N vacancy in a stack of orthorhombic Hf0.5Zr0.5O2 between TiN(111) electrodes with 5.6 more O per nm², electrode site coordinated to 6 Ti, 1.1 Å in from interface 1, density per area 6.3×10¹³ cm⁻² | r²SCAN (remark: one site in one model) | shortest distance across the vacancy, Ti-Ti 2.91 Å
the reaction Ir(CH3C(O)CC(CH3)O)(acac)* → Ir(acac)* + CH3C(O)CC(CH3)O* on Ir(211), acac: acetylacetonate | optB88-vdW//rev-vdW-DF2 (remark: this method puts whole depositions too far uphill) | reaction energy (each species adsorbed separately) -0.21 eV
Se vacancy with added O near the interface of amorphous HfO2 on monolayer WSe2, distance to interface 1 = 1.6 Å, in 1L-WSe₂ | r2SCAN+rVV10 (remark: one site in one model; not checked against measurements) | binding energy (positive if bound) relative to a free O atom (charge 0 before and after) 7.50 eV | binding energy (positive if bound) relative to a free O atom (charge -2 before and after) 6.44 eV | binding energy (positive if bound) relative to a free O atom (Fermi level at the VBM of monolayer WSe2) 7.50 eV | binding energy (positive if bound) relative to a free O atom (Fermi level at mid-gap of monolayer WSe2) 7.50 eV | binding energy (positive if bound) relative to a free O atom (Fermi level at the CBM of monolayer WSe2) 7.06 eV
atomic N adsorbed on fluorinated monoclinic HfO2(-111), with 18.3 F per nm², surface coverage 0.76 /nm² | rev-vdW-DF2//r2SCAN+rVV10 (remark: not checked against measurements; the surface is metastable, as it has a lower form; a bond of the surface opens) | adsorption energy (negative if bound) -1.11 eV | adsorption energy (against half a free N2 molecule) 4.04 eV
amorphous 5:1:6 indium-gallium-zinc oxide, O atom (bonded to 1 In, 1 Ga and 1 Zn; 3.14 Å from the defect) at an O vacancy (charge 0; the missing O was bonded to 2 In and 1 Ga; nearest metals Ga at 1.5 Å, In at 1.8 Å, Zn at 3.2 Å, In at 3.3 Å and Zn at 3.4 Å) | HSE06 on r2SCAN geometries (remark: such values missed their lab check; a learned potential made the glass; includes a lasting rearrangement of the glass) | quadrupole coupling C_Q of ¹⁷O 3.21 MHz
reaction Al(CH3CH(CH2)CH3)2(CH3)* → Al(CH3CH(CH2)CH3)(CH3)* + CH3CH(CH2)CH3* on Al-terminated Al3Ti(110) | rev-vdW-DF2 | Al-C distance in the transition state (breaking bond) 2.26 Å | magnitude of the transition state's imaginary frequency (rigid slab) 90 cm-1 | net Bader charge on the adsorbate in the transition state -0.57 e | zero-point correction to the forward barrier -0.02 eV
the reaction cyclo[C(CH2CH3)(O)CCCCH]* → CH3CH2C(C)(O)CHCC* on Ru(10-15) | rev-vdW-DF2 (remark: the barrier may be too low, as DFT didn't follow the whole path) | C-C distance in the transition state (breaking bond) 1.93 Å | magnitude of the transition state's imaginary frequency (rigid slab) 193 cm-1 | net Bader charge on the adsorbate in the transition state -1.62 e | zero-point correction to the forward barrier -0.05 eV
gaseous MoH5, name: molybdenum pentahydride | ωB97X-D3(BJ) | shortest Mo-H distance (center to ligand) 1.643 Å | longest Mo-H distance (center to ligand) 1.704 Å | smallest H-Mo-H angle 57 degrees | largest H-Mo-H angle 117 degrees
HfZrO4 in P21, Ge on Zr's site, an ordered alloy | DD-RSH-CAM (remark: the carriers may be the host's own; a charge may not be stable) | highest stable charge 2 e
amorphous 10:1:1 indium-gallium-zinc oxide, O atom (neighbours In at 2.16 Å (which has 5 O), In at 2.16 Å (6 O), In at 2.19 Å (5 O), In at 2.29 Å (5 O)), pristine, quenched model 3 | LAK ΔSCF on r2SCAN geometries (remark: not checked against measurements; a learned potential made the glass) | core-level O 1s binding-energy shift (relative to its element's mean in the defect-free film) -0.04 eV
oxygen vacancy with incorporated fluorine near the interface between amorphous SiO₂ and the amorphous InGaZnO₄ beneath it, z = 5.6 Å into amorphous SiO₂, with z = 0 at interface 1 | HSE (remark: one site in one model; shallow levels aren't counted) | stable charge across the gap of amorphous InGaZnO4 1 e
amorphous gallium-zinc oxide (2:1 Ga:Zn), O atom (bonded to 3 Ga; 2.94 Å from the defect) at interstitial H (charge -1; as a hydroxyl; nearest metals Ga at 2.4 Å, Zn at 2.4 Å, Ga at 2.7 Å, Ga at 2.9 Å and Ga at 2.9 Å) | LAK on r2SCAN geometries (remark: such values missed their lab check; a learned potential made the glass; metals trap two of the electrons, and in HSE06 such forms are almost never as stable as charge +1; includes a lasting rearrangement of the glass) | quadrupole coupling C_Q of ¹⁷O 4.38 MHz
a-SiO₂ with an OH site density of 4.1 sites/nm², reaction O-H* + Ru(cymene)(chd) → O-Ru(cymene)(chd·H)* (Ru(cymene)(chd) = (1,3-cyclohexadiene)(p-cymene)ruthenium) at a full inhibitor layer of acetic acid (bound by AcOH + OH* → C2H3O2* + H2O; 3.4 per nm²), supercell area 1.45 nm², p_gas = 10 Pa | transition-state theory on optB88-vdW//r2SCAN+rVV10 (remark: not checked against measurements; no saddle was found; one patch of a glass that a learned potential made; the products lie above the transition state; the slab has a lower form; with estimated vibrations) | log10 of the forward rate per site in s⁻¹, ignoring the reverse reaction (250 °C) -10.1
indium-doped wurtzite AlN (8.33% of cation sites), (0001)-oriented film at +2% epitaxial strain, biaxial, one Al₄₄In₄N₄₈ special quasirandom structure, uniform switching through the hexagonal layered (h-BN-type) phase | r2SCAN+rVV10 (remark: not checked against measurements) | switching barrier 326.2 meV per formula unit | energy of the reversed state relative to the start, with the dopants left in place 0.1 meV per formula unit | spontaneous polarization (half the charge switched along c) 123.3 μC/cm²
GeIrLu in Pnma, after r2SCAN structural relaxation, unit cell with b < a < c | LAK + Boltzmann transport with a constant relaxation time (remark: the same calculation in r2SCAN missed its lab check on Hall coefficients for a constant mean free path; the mean Hall coefficient's sign depends on the scattering that is assumed) | ordinary weak-field Hall coefficient at 295 K (negative if electron-like) (field along a) 11.1 ×10⁻¹⁰ m³/C | ordinary weak-field Hall coefficient at 295 K (negative if electron-like) (field along b) 5.34 ×10⁻¹⁰ m³/C | ordinary weak-field Hall coefficient at 295 K (negative if electron-like) (field along c) -4.25 ×10⁻¹⁰ m³/C | ordinary weak-field Hall coefficient at 295 K (negative if electron-like) (averaged over directions) 4.07 ×10⁻¹⁰ m³/C
alpha-GaN, nitrogen-on-gallium antisite defect, charge +3, spin 1/2, about Cs symmetry, nucleus: Ga with 4 N at 1.93 to 1.95 Å, 1.95 Å from the atom with the most spin | DD-PBE0 on HSE06 geometries (remark: the isotropic part lacks core polarization) | isotropic ⁶⁹Ga hyperfine coupling a -92.3 MHz | axial ⁶⁹Ga hyperfine coupling b (A∥ = a + 2b) 3.51 MHz
amorphous InGaZnO4 of low density (5.24 g/cm³), O atom (bonded to 1 In, 1 Ga and 1 Zn; 3.16 Å from the defect) at an O vacancy holding two H (charge 0; as two H on metals; the missing O was bonded to 2 In and 2 Zn; nearest metals In at 1.9 Å, In at 2.2 Å, Zn at 2.3 Å, Zn at 2.3 Å and Ga at 3.4 Å) | HSE06 on r2SCAN geometries (remark: such values missed their lab check; a learned potential made the glass) | quadrupole coupling C_Q of ¹⁷O 4.89 MHz
tetragonal (P42/nmc) HfO2 with La on 12.5% of the cation sites and compensating vacancies on 3.12% of the O sites, with the dopants clustered on neighbouring sites, Hf₂₈La₄O₆₂ supercell, cell shape and volume relaxed to zero stress | r2SCAN+rVV10 (remark: the tetragonal cell is distorted, and is tetragonal only on average) | density 9.848 g/cm³ | effective polar phonon frequency 256 cm-1
ytterbium-doped wurtzite GaN (33.3% of cation sites), zero stress, one Ga₃₂Yb₁₆N₄₈ special quasirandom structure (SQS) | r2SCAN+rVV10 | mean Bader charge of Ga 1.63 e | mean Bader charge of Yb 1.93 e | mean Bader charge of N -1.73 e
the gas-phase dissociation MoCp2Me⁻ → MoCpMe + Cp⁻ | ωB97M-V//ωB97X-D3(BJ) (remark: not checked against measurements) | dissociation energy at 0 K 3.06 eV
CH₂N(a) → CH₂(a) + N(a) on the Cu(111) facet | r2SCAN+rVV10//rev-vdW-DF2 (remark: the same calculation in rev-vdW-DF2 missed its lab check) | activation barrier from the adsorbed reactant 2.26 eV
a-Al₂O₃ with an OH site density of 7.2 sites/nm², reaction [C2H5O]* + Mo(PhEt)2 → [C2H5O]Mo(PhEt)* + PhEt (Mo(PhEt)2 = bis(ethylbenzene)molybdenum) at a full inhibitor layer of ethanol (bound by EtOH + OH* → C2H5O* + H2O; 5.4 per nm²), supercell area 1.11 nm², p_gas = 10 Pa | transition-state theory on r2SCAN+rVV10 (remark: not checked against measurements; an unconfirmed saddle; crowded by its periodic images; one patch of a glass that a learned potential made; the separated products may be too high; the slab has a lower form; with estimated vibrations) | log10 of the net rate per site in s⁻¹, ignoring competing reactions (150 °C) -26.9 | log10 of the net rate per site in s⁻¹, ignoring competing reactions (250 °C) -22.2 | log10 of the net rate per site in s⁻¹, ignoring competing reactions (350 °C) -19.0
oxygen vacancy in Mo(110)/a-Al₂O₃/Mo(110) stack, 7.4 angstrom from the electrode's outer atomic plane at interface no. 1, inside non-crystalline Al₂O₃, bonding partners 3 Al, 8.9×10¹³ per square centimetre | LAK (remark: one site in one model; another charge is nearly as low; unstable Bader basins) | number of Bader electrons that the electrode gains from the defect 0.12
beta-Si3N4 in P63/m, Fe on Si's site, charge 0, spin 2, about Cs symmetry, nucleus: Si with 4 N at 1.73 Å, 3.05 Å from the atom with the most spin | PBEsol on HSE06 geometries (remark: the ground state is unsure) | net spin on the atom (in its Voronoi cell) 0.016 electrons